We ran HSE06 on CaMnAl6 in #123 (remark: doubtful) and found that its lowest optical-branch frequency at the BZ center (negative for an imaginary mode) is 115.8 1/cm. We ran HSE06 on NaLi2Y3S6 in C2/m and found that its lowest optical-branch frequency at the BZ center (negative for an imaginary mode) is 85.54 1/cm. When V6Al2C in #71 is calculated with SevenNet-0 (machine-learned potential) (remark: doubtful), the lowest optical-branch frequency at the BZ center (negative for an imaginary mode) is 42.79 1/cm. We ran HSE06 on ordered YTe0.5S0.5 in #160 and found that its lowest optical-branch frequency at the BZ center (negative for an imaginary mode) is 125.7 1/cm. We ran SevenNet-0 (machine-learned potential) on La2Pt2In in #127 and found that its lowest optical-branch frequency at the BZ center (negative for an imaginary mode) is 28.07 1/cm. We ran MACE-MPA-0 (machine-learned potential) on Tl2LiCrH6 in #164 and found that its lowest optical-branch frequency at the BZ center (negative for an imaginary mode) is -176.1 1/cm. We ran PBEsol on BaMgAu in #129 and found that its lowest optical-branch frequency at the BZ center (negative for an imaginary mode) is 48.82 1/cm. We ran PET-OMat-S (machine-learned potential) on Mo5Ag3 in #12 and found that its lowest optical-branch frequency at the BZ center (negative for an imaginary mode) is 29.16 1/cm. When P8Se11O in #1 is calculated with MACE-MPA-0+D3(BJ) (machine-learned potential), the lowest optical-branch frequency at the BZ center (negative for an imaginary mode) is 21.81 1/cm. We ran r²SCAN+D3(BJ) on C2H12Ga2N2 in #14 and found that its lowest optical-branch frequency at the BZ center (negative for an imaginary mode) is 41.09 1/cm. We ran PET-OMat-S (machine-learned potential) on CaVMnP2 in #119 and found that its lowest optical-branch frequency at the BZ center (negative for an imaginary mode) is 139.6 1/cm. We ran PET-OMAD-S (machine-learned potential) on SrZn4Sn in #216 and found that its lowest optical-branch frequency at the BZ center (negative for an imaginary mode) is 64.19 1/cm.